Task: estimate the r2SCAN meta-GGA result for Ca2Pd2Ga (space group C2/c).
Answer: elastic constant (C46) 5.5 GPa

Task: estimate the r2SCAN meta-GGA result for V2Pd9Pt (space group P4/mmm).
Answer: elastic constant (C11) 245 GPa, elastic constant (C12) 171 GPa, elastic constant (C13) 161 GPa, elastic constant (C33) 245 GPa, elastic constant (C44) 101 GPa and elastic constant (C66) 119 GPa

Q: What does r2SCAN meta-GGA give for Ni5B2 (space group C2/c)?
A: The elastic constant (C46) is 11.0 GPa.

Q: What does r2SCAN meta-GGA give for Ni8BP2 (space group C2/m)?
A: The elastic constant (C44) is 85.4 GPa, the elastic constant (C55) is 41.9 GPa, the elastic constant (C66) is 50.7 GPa, the elastic constant (C15) is -29.5 GPa, the elastic constant (C25) is 23.1 GPa and the elastic constant (C35) is 4.0 GPa.

Task: estimate the r2SCAN meta-GGA result for Y2Pd4GaSi3 (space group P-4m2).
Answer: elastic constant (C11) 200 GPa, elastic constant (C12) 86.2 GPa, elastic constant (C13) 120 GPa, elastic constant (C33) 194 GPa, elastic constant (C44) 56.7 GPa and elastic constant (C66) 37.7 GPa

Q: What does r2SCAN meta-GGA give for Pt3Sn2Ge2 (space group C2/m)?
A: The elastic constant (C44) is 34.7 GPa, the elastic constant (C55) is 49.0 GPa, the elastic constant (C66) is 47.8 GPa, the elastic constant (C15) is -3.4 GPa, the elastic constant (C25) is -2.4 GPa and the elastic constant (C35) is 7.5 GPa.

Task: estimate the r2SCAN meta-GGA result for Ti2Nb3Zn3 (space group Pmmm).
Answer: elastic constant (C11) 164 GPa, elastic constant (C12) 122 GPa, elastic constant (C13) 131 GPa, elastic constant (C22) 179 GPa, elastic constant (C23) 111 GPa and elastic constant (C33) 180 GPa

Task: estimate the r2SCAN meta-GGA result for PdAu2Zn3 (space group P4/mmm).
Answer: elastic constant (C11) 154 GPa, elastic constant (C12) 138 GPa, elastic constant (C13) 136 GPa, elastic constant (C33) 148 GPa, elastic constant (C44) 54.8 GPa and elastic constant (C66) 58.9 GPa